Simulation summary

hexagonal MgPtZn4 (P6/mmm, hexagonal) was studied in r²SCAN, where its formation energy equals -0.33 eV per atom.

Within r²SCAN, monoclinic TiPd4Au2 (C2/m, monoclinic) is found to have a formation energy of -0.39 eV per atom.